DFT results

Formula  Symmetry  Theory  Remark  Alloy formation enthalpy from the P2/m parent compounds Sn₂SSe₃ and Sn₂STe₃ [meV atom⁻¹]
Sn₄S₂Te₅Se  Pm  LAK  doubtful: it includes the strain energy of another functional's geometry  21.84